Simulation summary

[r²SCAN-D4//ωB97X-D3(BJ)] gaseous Ni(allyl)(hfac)⁻, doublet, anion of: (allyl)(hexafluoroacetylacetonato)nickel: electronic spin-state splitting E_quartet − E_doublet = 0.63 eV